Computed values

Ga3BN4 [Cm]
functional: r2SCANh
remark: without LO-TO splitting
maximum zone-center phonon frequency (no LO-TO splitting): 838 cm⁻¹

Zn<sub>3</sub>Mo<sub>2</sub>O<sub>9</sub> [P2<sub>1</sub>/m]
functional: r2SCANh
remark: without LO-TO splitting
maximum zone-center phonon frequency (no LO-TO splitting): 998 cm⁻¹

Ba<sub>3</sub>NiO<sub>4</sub> [R-3c]
functional: DFT (r2SCAN)
remark: without LO-TO splitting
maximum zone-center phonon frequency (no LO-TO splitting): 607 cm⁻¹

stannite Cu2CdSiTe4 [I-42m]
functional: r2SCANh
remark: without LO-TO splitting
maximum zone-center phonon frequency (no LO-TO splitting): 362 cm⁻¹

Zr<sub>2</sub>TiO<sub>6</sub> [Pbcn]
functional: DFT (r2SCAN)
remark: without LO-TO splitting
maximum zone-center phonon frequency (no LO-TO splitting): 847 cm⁻¹

cadmium telluromolybdate [P-42<sub>1</sub>m]
functional: r2SCAN+D4
remark: without LO-TO splitting
maximum zone-center phonon frequency (no LO-TO splitting): 972 cm⁻¹

MgP<sub>2</sub> [Pna2<sub>1</sub>]
functional: HSEsol
remark: without LO-TO splitting
maximum zone-center phonon frequency (no LO-TO splitting): 491 cm⁻¹

SrFeTeO<sub>6</sub> [C2]
functional: DFT (r2SCAN)
remark: without LO-TO splitting
maximum zone-center phonon frequency (no LO-TO splitting): 718 cm⁻¹